Calculated properties

* hexagonal Mg(10-10) on orthorhombic GeAsSe(001): r2SCAN+rVV10 with HSE06 band edges (remark: this method failed a lab check: a barrier's change between two metals on one substrate) electron barrier height 0.990 eV, hole barrier height 1.29 eV
* Fm-3m Au(111) on R-3m MgCN2(01-12): r2SCAN+rVV10 with HSE06 band edges (remark: this method failed a lab check: a barrier's change between two metals on one substrate) electron barrier height 3.33 eV, hole barrier height 1.69 eV
* SbZr gate electrode on amorphous ZrO2: r2SCAN (remark: a learned potential made the glass) Φ_m,vac (separated metal slab) 3.58 eV, unrelaxed W_sep 1.72 J/m^2
* Os(0001)–tetragonal zirconia-type ZrO2(101) interface: r2SCAN+rVV10 (remark: this method failed a lab check: a work of adhesion's change between two substrates) reversible work per unit area to separate the interface into two free surfaces 1.54 J/m^2, W_adh (upper limit 2 × metal surface energy) 1.54 J/m^2, Young contact angle θ_Y 125 °
* cubic VN(100) with a cubic Nb3Ge(110) overlayer: r2SCAN+rVV10 work per unit area to separate the interface into two free surfaces 3.31 J/m^2, shortest interfacial contact distance 2.00 Å, contact potential difference V_CPD -0.0123 eV
* trigonal HfSe2(0001) with an orthorhombic Sc2S3(001) overlayer: r2SCAN+rVV10 work per unit area to separate the interface into two free surfaces 0.318 J/m^2, shortest interfacial contact distance 3.03 Å, interface dipole 0.404 eV
* zircon-type ZrSiO4(100) with a hexagonal Nd2O3(01-11) overlayer: r2SCAN+rVV10 work per unit area to separate the interface into two free surfaces 1.44 J/m^2, shortest interfacial contact distance 1.98 Å, interface dipole -1.04 eV
* orthorhombic YF3(010) with an orthorhombic IrSi(101) overlayer: r2SCAN+rVV10 (remark: this method failed a lab check: work of separation) work per unit area to separate the interface into two free surfaces 0.297 J/m^2